Mn at the Σ9 (221)[1-10] symmetric tilt boundary in face-centred cubic Ir, substituting for Ir, 1.13 solute atoms per nm²
functional: DFT (r2SCAN)
shortest Mn–Ir interatomic distance: 2.66 Å
Q_Bader of solute Mn: 1.03 e
GB expansion along the plane normal, referenced to the clean GB: -0.01 Å
moment on the Mn solute atom: 3.50 Bohr magnetons